orthorhombic CuIn$_3$ intermetallic (space group #62) by r2SCAN => spectral reflectance R(λ) at 450 nm 87 %, spectral reflectance R(λ) at 550 nm 87 %, spectral reflectance R(λ) at 633 nm 87 %, spectral reflectance R(λ) at 650 nm 87 %
tetragonal chromium manganese tin nitride CrMn$_2$SnN (space group #123) by r2SCAN => spectral reflectance R(λ) at 450 nm 47 %, spectral reflectance R(λ) at 550 nm 52 %, spectral reflectance R(λ) at 633 nm 54 %, spectral reflectance R(λ) at 650 nm 54 %
orthorhombic TaNb$_5$Ru$_6$ intermetallic (space group #65) by r2SCAN => spectral reflectance R(λ) at 450 nm 60 %, spectral reflectance R(λ) at 550 nm 54 %, spectral reflectance R(λ) at 633 nm 54 %, spectral reflectance R(λ) at 650 nm 54 %
K2Sc2Bi2S (space group I4/mmm) by r²SCAN+rVV10 => spectral reflectance R(λ) at 450 nm 41 %, spectral reflectance R(λ) at 550 nm 38 %, spectral reflectance R(λ) at 633 nm 34 %, spectral reflectance R(λ) at 650 nm 34 %
SrYAu2Ga2 (space group P-3m1) by r2SCAN => spectral reflectance R(λ) at 450 nm 40 %, spectral reflectance R(λ) at 550 nm 53 %, spectral reflectance R(λ) at 633 nm 59 %, spectral reflectance R(λ) at 650 nm 60 %
orthorhombic NH$_4$InI$_3$ (space group #25) by r²SCAN+rVV10 => spectral reflectance R(λ) at 450 nm 15 %, spectral reflectance R(λ) at 550 nm 12 %, spectral reflectance R(λ) at 633 nm 9 %, spectral reflectance R(λ) at 650 nm 8 %
tetragonal molybdenum phosphide Mo$_3$P (space group #121) by r2SCAN => spectral reflectance R(λ) at 450 nm 59 %, spectral reflectance R(λ) at 550 nm 62 %, spectral reflectance R(λ) at 633 nm 62 %, spectral reflectance R(λ) at 650 nm 63 %
hexagonal Hf$_2$Co$_3$Ga intermetallic (space group #194) by r2SCAN => spectral reflectance R(λ) at 450 nm 59 %, spectral reflectance R(λ) at 550 nm 56 %, spectral reflectance R(λ) at 633 nm 56 %, spectral reflectance R(λ) at 650 nm 57 %
monoclinic calcium zirconium tantalum nitride Ca$_2$ZrTaN$_4$ (space group #10) by r2SCAN => spectral reflectance R(λ) at 450 nm 27 %, spectral reflectance R(λ) at 550 nm 16 %, spectral reflectance R(λ) at 633 nm 10 %, spectral reflectance R(λ) at 650 nm 8 %
tetragonal yttrium scandium zinc oxide Y$_2$ScZnO (space group #123) by r2SCAN => spectral reflectance R(λ) at 450 nm 51 %, spectral reflectance R(λ) at 550 nm 55 %, spectral reflectance R(λ) at 633 nm 54 %, spectral reflectance R(λ) at 650 nm 53 %
orthorhombic copper gold silicide Cu$_5$Au$_6$Si (space group #71) by r2SCAN => spectral reflectance R(λ) at 450 nm 51 %, spectral reflectance R(λ) at 550 nm 63 %, spectral reflectance R(λ) at 633 nm 77 %, spectral reflectance R(λ) at 650 nm 79 %
CrRh4 (space group I4/mmm) by r2SCAN => spectral reflectance R(λ) at 450 nm 70 %, spectral reflectance R(λ) at 550 nm 75 %, spectral reflectance R(λ) at 633 nm 78 %, spectral reflectance R(λ) at 650 nm 78 %
orthorhombic Sc$_5$Ti intermetallic (space group #65) by r2SCAN => spectral reflectance R(λ) at 450 nm 45 %, spectral reflectance R(λ) at 550 nm 46 %, spectral reflectance R(λ) at 633 nm 44 %, spectral reflectance R(λ) at 650 nm 44 %
tetragonal ScCo$_2$SiB (space group #107) by r2SCAN => spectral reflectance R(λ) at 450 nm 40 %, spectral reflectance R(λ) at 550 nm 47 %, spectral reflectance R(λ) at 633 nm 56 %, spectral reflectance R(λ) at 650 nm 56 %
cubic Ti$_4$ON$_3$ (space group #221) by r2SCAN => spectral reflectance R(λ) at 450 nm 57 %, spectral reflectance R(λ) at 550 nm 80 %, spectral reflectance R(λ) at 633 nm 87 %, spectral reflectance R(λ) at 650 nm 88 %
monoclinic Sr$_2$Pd$_3$Sn$_2$ intermetallic (space group #12) by r2SCAN => spectral reflectance R(λ) at 450 nm 41 %, spectral reflectance R(λ) at 550 nm 47 %, spectral reflectance R(λ) at 633 nm 52 %, spectral reflectance R(λ) at 650 nm 53 %